Compound & Space group & Case & Theory & Result \\
\hline
Zr3Ge & P42/n & - & r²SCAN & vibrational free energy (50 K) 28 meV/atom; vibrational free energy (100 K) 25 meV/atom; vibrational free energy (200 K) 5 meV/atom; vibrational free energy (298 K) -26 meV/atom; vibrational free energy (600 K) -163 meV/atom; vibrational free energy (1000 K) -405 meV/atom \\
Ge₃Sb₂O₉ & No. 176 & negative charge carriers (e⁻) & HSE06+SOC & Seebeck coefficient at 900 K (doping 1e+18 per cm³) -702 μV/K; Seebeck coefficient at 900 K (doping 1e+19 per cm³) -503 μV/K; Seebeck coefficient at 900 K (doping 1e+20 per cm³) -306 μV/K; Seebeck coefficient at 900 K (doping 1e+21 per cm³) -113 μV/K \\
Tb₃Au₃Sb₄ & No. 220 & - & r²SCAN & mean phonon frequency (Tb) 91 cm-1; mean phonon frequency (Au) 88 cm-1; mean phonon frequency (Sb) 121 cm-1 \\
LiCaMgSiN₃ & No. 12 & negative charge carriers (e⁻) & HSE06+SOC & Seebeck coefficient at 900 K (doping 1e+18 per cm³) -674 μV/K; Seebeck coefficient at 900 K (doping 1e+19 per cm³) -477 μV/K; Seebeck coefficient at 900 K (doping 1e+20 per cm³) -286 μV/K; Seebeck coefficient at 900 K (doping 1e+21 per cm³) -123 μV/K \\